DFT results

Task: estimate the r2SCAN meta-GGA result for AuInSe2 (gold indium selenide) (#9).
Answer: heat of formation -0.5 eV per atom

Task: estimate the r2SCAN+U result for MgNiGe2O6 (#146).
Answer: heat of formation -2.0 eV per atom

Task: estimate the r2SCAN+U result for Fe2GeO4 (#227).
Answer: heat of formation -1.7 eV per atom

Task: estimate the optB86b-vdW result for NOCl (#11).
Answer: heat of formation -0.2 eV per atom

Q: What does r2SCAN+rVV10 give for YInSe3 (yttrium indium selenide) (#62)?
A: The heat of formation is -1.4 eV per atom.

Q: What does r2SCAN meta-GGA give for Sc6Ru5Ag (P-3m1)?
A: The heat of formation is -0.6 eV per atom.

Q: What does r2SCAN meta-GGA give for PdAu2Pb2 (R-3m)?
A: The heat of formation is -0.1 eV per atom.

Q: What does r2SCAN meta-GGA give for intermetallic LaY5Cu4 (#123)?
A: The heat of formation is -0.2 eV per atom.

Q: What does vdW-DF-cx give for CaSn2As2 (calcium tin arsenide) (#166)?
A: The heat of formation is -0.6 eV per atom.

Q: What does r2SCAN meta-GGA give for Sc4In2O9 (scandium indium oxide) (#165)?
A: The heat of formation is -3.1 eV per atom.

Q: What does r2SCAN meta-GGA give for intermetallic Mn2Pt5Ga (#55)?
A: The heat of formation is -0.7 eV per atom.

Task: estimate the r2SCAN meta-GGA result for Ba2Te3 (P-1).
Answer: heat of formation -1.6 eV per atom

Q: What does r2SCAN meta-GGA give for intermetallic NbMo4 (#166)?
A: The heat of formation is -0.1 eV per atom.

Task: estimate the r2SCAN meta-GGA result for SrRhAs2 (strontium rhodium arsenide) (#63).
Answer: heat of formation -0.9 eV per atom

Q: What does r2SCAN meta-GGA give for PrPd3O4 (praseodymium palladium oxide) (#223)?
A: The heat of formation is -1.5 eV per atom.

Task: estimate the r2SCAN+rVV10 result for Ba2Sn3O8 (C2/m).
Answer: heat of formation -2.3 eV per atom

Task: estimate the r2SCAN meta-GGA result for intermetallic Sc4NiBi2 (#140).
Answer: heat of formation -0.6 eV per atom

Q: What does r2SCAN+rVV10 give for intermetallic Na3HgBi (#160)?
A: The heat of formation is -0.3 eV per atom.

Task: estimate the r2SCAN meta-GGA result for intermetallic Sc5ZrCo4 (#123).
Answer: heat of formation -0.2 eV per atom

Task: estimate the r2SCAN meta-GGA result for Ba2Au5Zn3 (Ibam).
Answer: heat of formation -0.6 eV per atom

Task: estimate the HSE06 hybrid DFT result for Ag2In2SeS3 (#5).
Answer: heat of formation -0.6 eV per atom

Task: estimate the HSE06 hybrid DFT result for Ba2Cu2O3 (barium copper oxide) (#12).
Answer: heat of formation -1.7 eV per atom

Q: What does r2SCAN+rVV10 give for InSiS3 (#162)?
A: The heat of formation is -0.7 eV per atom.

Task: estimate the r2SCAN meta-GGA result for intermetallic Hf2Pd2Au (#63).
Answer: heat of formation -0.7 eV per atom